Compound & Symmetry & Theory & Result \\
\hline
NpSe2S & P21/m & r²SCAN+rVV10 & net magnetic moment 0.00 μB/atom \\
Ir$_5$Ta$_4$Ti & #123 & r2SCAN meta-GGA & shear modulus 112 GPa; Young's modulus 298 GPa; Poisson ratio 0.33; density 18.4 g/cm³; hydrostatic bulk modulus 287 GPa; universal anisotropy index 0.57 \\
LaP$_5$O$_{14}$ & #1 & r²SCAN shifted to the HSE06 gap & refractive index at long wavelengths 1.57; electronic permittivity 2.47; refractive index at 589 nm 1.58; birefringence at long wavelengths 0.018; birefringence at 589 nm 0.019; Abbe number 81 \\
BiLa$_3$NTe & #11 & r²SCAN+rVV10 & states at the Fermi level per eV per atom of its element (Te 5p) 0.059 \\
Al$_3$Cu$_2$ & #166 & r2SCAN meta-GGA & states at the Fermi level per eV per atom of its element (Cu 3d) 0.099; states at the Fermi level per eV per atom of its element (Al 3p) 0.22 \\
VUTlO$_6$ & #5 & r²SCAN + spin-orbit coupling & valence spin splitting 260 meV; conduction spin splitting 8 meV; conduction spin splitting coefficient α 0.05 eV Å \\
PtGd & #62 & r2SCAN meta-GGA & colour CIELAB (L*) 72; colour CIELAB (a*) 0.00; colour CIELAB (b*) -4; colour CIELAB (C*) 4 \\
Ti$_4$C$_3$S & #194 & r2SCAN meta-GGA & electrons per atom (filled shells, Ti 3d) 2.8; band centre from the Fermi level (filled shells, Ti 3d) -3.45 eV; electrons per atom (filled shells, C 2p) 3.4; band centre from the Fermi level (filled shells, C 2p) -3.57 eV; electrons per atom (filled shells, S 3p) 4.6; band centre from the Fermi level (filled shells, S 3p) -5.23 eV \\